{"formula": "tetragonal SrO2", "sg": "I4/mmm", "case": "electrons", "xc": "r2SCAN + SOC", "Seebeck coefficient at 600 K (doping 1e+18 per cm³) [μV/K]": -571, "Seebeck coefficient at 600 K (doping 1e+19 per cm³) [μV/K]": -376, "Seebeck coefficient at 600 K (doping 1e+20 per cm³) [μV/K]": -209, "Seebeck coefficient at 600 K (doping 1e+21 per cm³) [μV/K]": -162}
{"formula": "AgInHfS4", "sg": "Imma", "case": "holes", "xc": "r2SCAN + SOC", "remark": "The undoped crystal's own electrons and holes change the coefficient by 10 μV/K or more up to 10¹⁸ per cm³ at 900 K, and the second set's often at heavier doping and lower temperature too. Those values hang on the gap, and on giving electrons and holes the same relaxation time. r2SCAN usually makes a gap too narrow. HSE06 gives these bands a gap of 1.55 eV", "Seebeck coefficient at 600 K (doping 1e+18 per cm³) [μV/K]": 708, "Seebeck coefficient at 600 K (doping 1e+19 per cm³) [μV/K]": 511, "Seebeck coefficient at 600 K (doping 1e+20 per cm³) [μV/K]": 320, "Seebeck coefficient at 600 K (doping 1e+21 per cm³) [μV/K]": 148}
{"formula": "tetragonal Mg2SnSiP4", "sg": "I-4", "case": "electrons", "xc": "HSE06 + SOC", "Seebeck coefficient at 600 K (doping 1e+18 per cm³) [μV/K]": -563, "Seebeck coefficient at 600 K (doping 1e+19 per cm³) [μV/K]": -369, "Seebeck coefficient at 600 K (doping 1e+20 per cm³) [μV/K]": -199, "Seebeck coefficient at 600 K (doping 1e+21 per cm³) [μV/K]": -82}
{"formula": "BaPdSi", "sg": "P213", "case": "electrons", "xc": "HSE06 + SOC", "Seebeck coefficient at 600 K (doping 1e+18 per cm³) [μV/K]": 16, "Seebeck coefficient at 600 K (doping 1e+19 per cm³) [μV/K]": 16, "Seebeck coefficient at 600 K (doping 1e+20 per cm³) [μV/K]": 15, "Seebeck coefficient at 600 K (doping 1e+21 per cm³) [μV/K]": 11}